DFT results

HSE06 hybrid DFT gives the neutral Sr self-interstitial in tetragonal Ba4SrAu2O8 (space group I4/mmm, #139) (30-atom host supercell, chemical potentials taken from the elemental phases) (remark: doubtful: it includes the strain energy of another functional's geometry) a formation energy of 0.18 eV. r2SCAN+rVV10 gives a neutral La vacancy (next to 2 Bi, 1 Co, 4 La and 3 Sn) in monoclinic La4CoSnBi (space group P21/m, #11) (28-atom host supercell, chemical potentials taken from the elemental phases) a formation energy of 3.42 eV. HSE06 hybrid DFT gives a neutral O vacancy in Y2Sc4Ge3O2 (space group I4/mmm) (33-atom cell, from the pure elements) (remark: doubtful: it includes the strain energy of another functional's geometry) a formation energy of 6.61 eV. BEEF-vdW predicts that a neutral Se vacancy (next to 1 Ta and 2 W) in monoclinic TaW2S4Se2 (space group Cm, #8) (27-atom host supercell, chemical potentials taken from the elemental phases) (remark: doubtful: it includes the strain energy of another functional's geometry) has a formation energy of 2.51 eV.